Calculated properties

formula, symmetry, case, functional, remark, result
indium gallium zinc oxide InGaZnO4, "P2/m, monoclinic", "pair made of a hafnium dopant on an indium site and an aluminum dopant on a gallium site, Ga and Zn ordered in rows, charge +1, on the In site with 6 O at 2.17 to 2.23 Å, atom: Hf with 7 O at 2.07 to 2.34 Å, part of the defect", r²SCAN, -, Bader charge of Hf (ground state) 2.66 e
H-passivated Ge(110), -, "reaction SiH3(g) + H* → SiH4(g) (abstraction by a radical) at a surface Ge atom, 1.36 nm² slab cell", HSE06-D3(BJ)//r2SCAN+rVV10, not checked against measurements; the surface has already gained unpaired spins, adsorption energy before reaction (negative if bound) -0.26 eV